First-principles data

| formula | symmetry | case | functional | remark | result |
|---|---|---|---|---|---|
| Al2ClBr5 | Pm, No. 6 | - | rev-vdW-DF2 | - | E_form -1.28 eV/atom |
| CdMg4S2Se3 | Imm2, No. 44 | - | DFT-PBEsol | - | average electron effective mass 0.20 m_0 |
| SnCl2F | I4/mmm | on the lattice of PbCl2F | GLLB-SC | - | calculated Eg (direct) 3.787 eV |
| ZrNi2Sb | P63/mmc, No. 194 | - | DFT (r2SCAN) | - | unit-cell edge length a 4.196 Å; lattice constant c 8.292 Å; ρ 8.679 g/cm^3; nearest-neighbor distance averaged over all atoms 2.597 Å |
| Sr2GeS3 | C2/c, No. 15 | - | hybrid DFT (HSE06) | - | orientationally averaged effective hole mass (harmonic average) 1.149 m_0 |
| barium iron niobate | P4/mmm, No. 123 | P4/mmm-type order, 67% pairs of dissimilar atoms | PET-OMat-S (machine-learned potential) | - | V/N 14.0 Å³/atom |
| Sn3In2Se6 | P-31m, No. 162 | - | SOGGA | - | electronic DOS in a window of about ±0.4 eV centered on the Fermi energy 0.214 states/eV per atom |
| C14H14Cl2ZnN2O | P-1, No. 2 | - | rVV10 | doubtful | orientationally averaged effective hole mass (harmonic average) 2.039 m_0 |
| Sr2CuNiO3Se | P4/nmm, No. 129 | - | DFT (r2SCAN) | - | net magnetization 0.15 μB/atom |
| Fe2Ni9Cu | P4/mmm | - | DFT (LDA) | - | net magnetization 0.87 μB/atom |
| Zr3SSe3Te2 | P3m1 | - | r2SCAN+D3(BJ) | - | E_form -1.44 eV/atom |
| HfTiCo2B6 | C2/m, No. 12 | under an applied pressure of 2.5 GPa | DFT-PBEsol | - | calculated VBM–CBM gap 0.00 eV |
| chlorogermane | Cmc21, No. 36 | - | GLLB-SC | - | average electron effective mass 0.67 m_0 |
| Pb3MgSe4 | R-3m, No. 166 | - | DFT-PBEsol | - | E_form -0.69 eV/atom |
| Pb2ZnTe3 | Immm, No. 71 | - | SevenNet-0 (machine-learned potential) | - | V/N 31.6 Å³/atom |
| BaCu2S2 | I4/mmm, No. 139 | -1.5% [110] uniaxial strain | PET-MAD-S 1.6 (machine-learned potential) | - | strain energy per atom 0.946 meV/atom; axial stress under uniaxial loading (tensile positive) -1.101 GPa |
| RuNiCuAl2 | P3m1 | at 3 GPa | TM | doubtful: the average over energy may be far from the value at the Fermi level itself, and can even change the other way | electronic DOS in a window of about ±0.2 eV centered on the Fermi energy 0.421 states/eV per atom |
| Hf6GaSi | P-6m2, No. 187 | - | PET-OMAD-S (machine-learned potential) | - | lowest ω_opt(Γ) (< 0 if imaginary) 64.60 cm^-1 |
| Cs2Te3 | Cmc21, No. 36 | -1% [100] uniaxial strain | MACE-MPA-0 (machine-learned potential) | - | V/N 49.4 Å³/atom |
| HfW3C2N2 | R-3m | - | DFT-PBEsol | - | bulk modulus 339 GPa |
| FeRh4AuGa2 | P4/mmm, No. 123 | +3% biaxial (001) strain at constant perpendicular cell length | DFT (r2SCAN) | - | electronic DOS in a window of about ±0.2 eV centered on the Fermi energy 0.560 states/eV per atom; near-EF spin polarization -31.50 %; largest atomic spin magnetic moment 3.448 μ_B; orbital moment m_orb of the most strongly magnetic element 0.059 μ_B |
| Co3AgAl4 | P4/mmm, No. 123 | under an applied pressure of 1.5 GPa | HLE17 | - | calculated VBM–CBM gap 0.00 eV |
| In4C2SSe | I-4, No. 82 | - | DFT-PBEsol | - | bulk modulus 84 GPa |
| SrNbS3 | Pm-3m, No. 221 | - | PBEsol+DMFT | - | largest lasting magnetic moment of any d shell in the paramagnetic regime 0.128 μ_B; maximum equal-time d-shell moment 1.707 μ_B; mass enhancement m*/m 1.124 |
| Cu3BrI2 | Imm2, No. 44 | - | DFT-PBEsol | without LO-TO splitting | highest optical phonon frequency at Γ 167 cm^-1 |
| Mo3VSe4Te4 | Pm | - | DFT (LDA) | - | electronic DOS in a window of about ±0.4 eV centered on the Fermi energy 0.381 states/eV per atom |
| Cu10AlIn | P-62m, No. 189 | - | DFT-PBEsol | - | V/N 12.3 Å³/atom |
| CuIr7 | Fm-3m, No. 225 | biaxially strained by -1% in the (001) plane | r2SCAN+SOC | - | electronic DOS in a window of about ±0.2 eV centered on the Fermi energy 1.140 states/eV per atom |
| C6H2F4O2 | P21/c, No. 14 | - | HSE06+D3 | - | calculated Eg (direct) 4.332 eV |
| B2 strontium telluride | - | - | TPSS | - | orientationally averaged effective hole mass (harmonic average) 0.277 m_0; median energy of optical transitions 4.276 eV |
| Ti4CuAl | P4/mmm | -0.75% biaxial strain in the (110) plane | DFT (r2SCAN) | - | unit-cell edge length a 2.920 Å; lattice constant c 11.15 Å; ρ 4.927 g/cm^3; nearest-neighbor distance averaged over all atoms 2.743 Å; shortest Al–neighbor distance in the first coordination shell 2.814 Å; d_max from Al to its first coordination shell 2.920 Å |
| MnIr2Ga4 | R-3m, No. 166 | - | HSE12s | - | calculated VBM–CBM gap 0.00 eV |